Simulation summary

With LAK on r²SCAN geometries, we obtain for an In atom (bonded to 5 O; to 6 O without the defect; 2.99 Å from the defect) at interstitial H (charge -1; as a hydroxyl; nearest metals Ga at 2.5 Å, In at 2.6 Å, In at 2.8 Å, In at 2.9 Å and In at 3.0 Å) in non-crystalline In-Ga oxide of metal composition In:Ga = 1:1 (remark: such values missed their lab check, which had only other elements; a learned potential made the glass; metals trap two of the electrons, and in HSE06 such forms are almost never as stable as charge +1; includes a lasting rearrangement of the glass) a quadrupole coupling constant C_Q of ¹¹⁵In of 282 MHz.
Calculations on an unsupported (101) nanosheet comprising 6 cationic layers of t-ZrO2 (P42/nmc) (indexed on a 3.6 × 3.6 × 5.2 Å cell, 1×2 cell, bare, doped with 2 Y for Zr and 1 O vacancy per 91 Å² cell, dopants in the outermost cation layer) with PBEsol on r²SCAN+rVV10 geometries (remark: not checked against measurements) yield a dopant formation energy with bixbyite Y2O3 as source and monoclinic ZrO2 as sink of -0.773 eV per Y and a vacuum-level step change ΔΔE_vac (doped minus undoped, dopant side minus opposite side) of -0.38 eV.
Calculations on single Nb atom on S-deficient freestanding monolayer 1H-MoS2, two neighbouring S atoms removed from the top surface (as adsorbed, incident from above, supercell with 79 atoms in the sheet) with HSE06+rVV10 on r²SCAN+rVV10 geometries yield an absolute HOMO level on the vacuum scale, atom side of -5.56 eV and a LUMO energy relative to the vacuum level on the atom's side of -4.53 eV.
Calculations on a freestanding (100)-oriented monoclinic HfO2 (P21/c) thin film with a thickness of 6 cation layers (1 O replaced by 2 F apiece on each surface per 27 Å² cell) with r²SCAN+rVV10 (remark: not checked against measurements) yield an avg. cation Bader charge, cation layer no. 1 from surface, avg. of both faces of 2.65 e, an avg. cation Bader charge, cation layer no. 2 from surface, avg. of both faces of 2.65 e and an avg. cation Bader charge, cation layer no. 3 from surface, avg. of both faces of 2.65 e.
Calculations on an H atom (neighbours Zn at 1.64 Å (which has 3 O), In at 2.10 Å (4 O); nearest O at 2.50 and 2.54 Å) with the most spin in its sphere at an O vacancy holding two H (charge +1; as two H on metals; the missing O was bonded to 1 In and 3 Zn; nearest metals Zn at 1.7 Å, In at 1.9 Å, Zn at 2.2 Å, Zn at 2.7 Å and In at 3.2 Å) in amorphous In-Zn oxide (In:Zn = 1:2) with LAK on r²SCAN geometries (remark: a learned potential made the glass; this form is never the stable one in HSE06) yield an isotropic hyperfine coupling a_iso(¹H) of 497 MHz, a principal ¹H hyperfine coupling constant of least magnitude of 496 MHz, a principal ¹H hyperfine coupling constant of intermediate magnitude of 497 MHz and a ¹H hyperfine coupling tensor principal component (largest in magnitude) of 497 MHz.
Calculations on an O vacancy in amorphous In-Ga-Zn oxide (In:Ga:Zn = 2:1:1) (171-atom sample no. 2) with DD-PBE0 (remark: a learned potential made the glass; not checked against measurements; corrected for the glass's own relaxation) yield a percolation barrier for migration, referenced to the deepest site, charge +2 of 1.07 eV.
Calculations on a neutral Mg atom on Ga's site in clean (10-10) surface of GaN strained in-plane by −3.0% (1.24 nm² surface cell) with r²SCAN+rVV10 yield an average Mg-host bond distance d_avg (surface atomic layer) of 2.00 angstrom, a d_mean of the Mg–host bonds, Mg in the 2nd atomic layer of 2.02 angstrom, a mean distance from Mg in the third atomic layer to its bonded host neighbours of 2.02 angstrom, a mean length of the Mg atom's bonds to the host (in the fourth atomic layer) of 2.01 Å and a d_avg of the Mg–host bonds with Mg in atomic layer 6 of 2.00 angstrom.
Calculations on a gain peak (mostly the symmetric Si-H stretch of SiH3 bonded to Ge) in the infrared difference spectrum (after less before, reacting groups only, field normal to the surface, 20 cm-1 line width) of the step SiH3CH3(g) → SiH3* + CH3* (at the two atoms of one dimer (bare Ge and bare Ge)) on Si(001)-(2×1) slab with the remaining surface sites passivated by hydrogen (cell area 2.4 nm²) with r²SCAN+rVV10 (remark: not checked against measurements; this method's intensities are noisy on Si and Ge, and weak ones by twofold or more; the product may have lower forms) yield an increase in infrared intensity per cell (equivalent single line of the same height) of 34 km/mol.
Calculations on Mo(CO)6 adsorbed on a full inhibitor layer of HCOOH (bound by HCOOH → CHO2* + ½ H2; 7.2 per nm²), less one molecule per cell, on Mo (110), bare (1.54 nm² supercell, gas pressure 10 Pa) with transition-state theory on r²SCAN+rVV10 (remark: not checked against measurements; with estimated vibrations) yield a log10(equilibrium coverage) of the molecularly adsorbed species at 250 °C, as a fraction of sites and with reactions neglected of -5.8.
Calculations on Mo on the Al site at the Σ3 (112)[1-10] symmetric tilt grain boundary of CsCl-type RuAl (solute coverage 1.15 atoms/nm²) with DFT (PBEsol) (remark: not checked against measurements) yield an E_seg (best site, relative to the matching site in bulk RuAl, negative if bound) of -0.54 eV.
Calculations on an N atom (in C6H17N3Sn; bonded to 2 C and Sn; accepting an H bond from O; one of 3 alike) of the adsorbed product of the step O-Sn(NMe2)3* + H → O-Sn(NMe2)2(NMeCH2)* + H2 (earlier: Sn(NMe2)4 binds at O-H and loses NMe2 as HNMe2) on α-cristobalite SiO2(101) surface with 4.9 single silanol groups per nm² (θ = 0.61 nm⁻²) with r²SCAN on r²SCAN+rVV10 geometries (remark: the product may have lower forms) yield an initial-state Bader charge of N (no core hole) of -1.24 e and an initial-state ΔBE(N 1s) range across like atoms (max − min) of 0.17 eV.
Calculations on Pca2₁ ZrO2 with Mg on 3.12% and W on 3.12% of the cation sites (σ = 0, Zr30MgWO64 SQS (one configuration), monodomain, direction 1 = longest axis, direction 3 = +P defined from the fluorite structure) with hybrid DFT (HSE06) (remark: not checked against measurements) yield a C11 of 300 GPa, a C22 of 384 GPa, a C33 of 381 GPa, a C23 of 120 GPa, a C13 of 79 GPa and a C12 of 111 GPa.
Calculations on the removal of one surface atom as WO3(g) on W(110) + 4.7 O/nm² (adsorbed on the bare surface) (0.85 nm² surface cell) with r²SCAN+rVV10 (remark: not checked against measurements; an upper bound) yield a lowest removal energy found among the sites, with any ligands supplied by the surface of 11.82 eV.
With PBE0-D3(BJ)//ωB97X-D3(BJ), we obtain for gaseous CrO2 (name: chromium dioxide) (remark: not checked against measurements) an electron affinity at the fixed neutral geometry of 2.37 eV, an electron affinity E(optimized neutral) − E(optimized anion) of 2.51 eV and a VDE of the anion of 2.63 eV.
With RPBE, we obtain for Si substituting for Ir at the Σ3 (111)[1-10] symmetric tilt grain boundary in IrAl with the CsCl structure (areal solute density 1/0.62 nm⁻²) (remark: not checked against measurements) a solute binding energy at the most stable site relative to a substitutional site in bulk IrAl, negative if bound of -2.07 eV.
With PBE0-D3(BJ), we obtain for gaseous Y(vinyl)Cl2 a r(Y-C) between the central atom and the ligand of 2.265 angstrom, a r(Y-Cl) between the central atom and the ligand of 2.453 angstrom, an IAO atomic charge at the Y center of 1.27 e and a net Bader charge on the Y center of 2.10 e.
Calculations on dicarbonyl(cyclopentadienyl)(ethyl)ruthenium adsorbed on AlN(0001), with NH2 on three in four of the top Al atoms and NH3 on the rest (1.00 nm² cell) with ωB97M-V//r²SCAN+rVV10 (remark: not checked against measurements; the polar slab has an unscreened field) yield a molecular adsorption energy (negative if bound) of -0.71 eV.
With ωB97M-V//ωB97X-D3(BJ), we obtain for the gas-phase dissociative electron attachment e⁻ + SiCl2(OMe) → SiCl2⁻ + OCH3 (remark: not checked against measurements) a thermochemical reaction threshold ΔE(0 K) of 1.77 eV.
With ωB97M-V//ωB97X-D3(BJ), we obtain for gaseous TiS (name: titanium monosulfide) (remark: spin-contaminated) a Ti 4s contribution to the orbital occupied by the extra electron at the optimized anion geometry of 74 %, a Ti 3d contribution to the orbital occupied by the extra electron at the optimized anion geometry of 6 %, a proportion of the additional electron's orbital in the relaxed negative ion not described by the free atoms' occupied shells of 15 % and a root-mean-square radius of the excess electron's orbital at the optimized anion geometry of 2.4 angstrom.
Calculations on O vacancy in the vicinity of the a-Al2O3/a-ZrO2 interface (z = 0.1 Å into a-Al2O3 (z = 0 at interface 1), bonding neighbors: 1 Al, 2 Zr) with hybrid DFT (HSE06) (remark: one site in one model; the glass itself may hold the carrier; the defect moves or rebonds away from this site; this method missed its lab check) yield a +1/-1 trap level above the valence band edge of amorphous ZrO2 of 4.91 eV, a trap depth below the conduction band of amorphous ZrO2, +1/-1 transition of 0.15 eV, a +1/-1 trap level above the valence band edge of amorphous Al2O3 of 4.96 eV and a trap depth below the conduction band of amorphous Al2O3, +1/-1 transition of 0.48 eV.
With B2GP-PLYP-D3(BJ)//ωB97X-D3(BJ), we obtain for gaseous Y(SH)2 (name: bis(sulfanyl)yttrium) (remark: not checked against measurements) a first vertical ionization energy of 6.41 eV, an adiabatic ionisation energy of 6.21 eV, an electron affinity at the fixed neutral geometry of 1.35 eV, an electron affinity E(optimized neutral) − E(optimized anion) of 1.48 eV and a VDE of the anion of 1.51 eV.
Calculations on the reaction Ru(EtCp)2 → C14H17Ru* + H* (by C-H scission; Ru(EtCp)2 = bis(ethylcyclopentadienyl)ruthenium) at a full inhibitor layer of butanoic acid (bound by nPrCOOH → C4H7O2* + ½ H2; 6.3 per nm²) on bare Ru(0001) (1.57 nm² cell, gas at 10 Pa) with transition-state theory on optB88-vdW//r²SCAN+rVV10 (remark: not checked against measurements; a structure isn't fully relaxed; from a constrained structure, not a true saddle; the inhibitors move aside, over an unknown barrier; with estimated vibrations) yield an activation energy for reaction out of the adsorbed state from the Arrhenius equation at 250 °C of 4.29 eV, a log10 of the forward rate constant from the adsorbed state (s⁻¹) at 250 °C of -28.5 and a log10 of the reaction probability per surface collision at 250 °C of -40.7.
With rev-vdW-DF2, we obtain for Zr in place of one Al atom 4.7 Å below the Al-terminated θ-CuAl2(001) surface a height of the zirconium atom over the uppermost atoms of the pristine surface of -4.68 angstrom, an off-site displacement of Zr of 0.64 angstrom, a Zr–Cu nearest-neighbour distance of 2.83 angstrom, a Zr–Al nearest-neighbour distance of 2.84 angstrom, a q_Bader(Zr) of 1.04 e and a maximum host-atom displacement of 0.77 angstrom.
Calculations on the gas-phase dissociative electron attachment e⁻ + SiMe(OSiH3) → SiMe + SiH3O⁻ with B2GP-PLYP-D3(BJ)//ωB97X-D3(BJ) (remark: not checked against measurements) yield a thermochemical reaction threshold ΔE(0 K) of 2.23 eV.